Task: estimate the PBEsol on HSE06 geometries result for a substitutional arsenic impurity at the silicon site neighboring a substitutional vanadium impurity at the silicon site in 4H-SiC (4H polytype, charge 0, spin 1, on the hexagonal site of Si and the quasi-cubic site of Si, about Cs symmetry, nucleus: Si with 4 C at 1.84 to 1.90 Å, 3.09 Å from the atom with the most spin, mean of 2 alike) (remark: the isotropic part lacks core polarization).
Answer: A_iso(²⁹Si) -19.6 MHz and A_dip(²⁹Si) (A∥ = A_iso + 2A_dip) -0.84 MHz